Computed values

Formula	Symmetry	Case	Method	Result
trigonal Ge6SSeTe4	P3m1	-	HSE06	calculated bandgap energy 0.61 eV
orthorhombic In5P4Sb	Imm2	(100) biaxial strain, ε_∥ = -3.6%, ε_⊥ = 0	MACE-MPA-0 (machine-learned potential)	energy relative to the unstrained structure 34.38 meV/atom; ⟨σ_∥⟩ (tension positive) -5.814 GPa